{"formula": "monoclinic Sr2 Te6 Y3(131) surface", "sg": "C2/m", "xc": "r2SCAN+rVV10", "work function [eV]": 3.1}
{"formula": "orthorhombic C2 In1 Nb5(103) surface", "sg": "Immm", "xc": "r2SCAN", "work function [eV]": 4.6}